Simulation summary

compound; space group; case; method; remark; isotropic component of the ¹⁷⁷Hf hyperfine tensor [MHz]; dipolar ¹⁷⁷Hf hyperfine coupling constant T (A∥ = a_iso + 2T) [MHz]
ferroelectric orthorhombic hafnium oxide; -; tantalum–scandium complex (Ta_Hf–Sc_Hf), charge -1, spin 1/2, about C1 symmetry, nucleus: Hf with 7 O at 2.03 to 2.26 Å, 3.41 Å from the atom with the most spin; HSE06; "hardly checked against measurements for such a metal; the electron may be partly the host's own; the isotropic part lacks core polarization"; 7.00; -0.29
HZO (HfZrO4); Pc, no. 7; hafnium-site zinc, polar orthorhombic phase, Hf and Zr in alternate (001) planes, charge -1, spin 1/2, about C1 symmetry, nucleus: Hf with 7 O at 2.02 to 2.26 Å, 2.26 Å from the atom with the most spin; r2SCAN on HSE06 geometries; "this charge is never the stable one; the isotropic part lacks core polarization"; -15.0; -0.49
tetragonal hafnium silicate (HfSiO4); I41/amd, no. 141; fluorine–aluminum complex (F_O–Al_Si), charge -1, spin 1/2, about Cs symmetry, nucleus: Hf with 7 O at 2.14 to 2.32 Å and 1 F at 2.23 Å, with the most spin; r2SCAN on HSE06 geometries; "hardly checked against measurements for such a metal; this charge is never the stable one; the orbital term is left out, and may be large; the isotropic part lacks core polarization"; -132; -14.7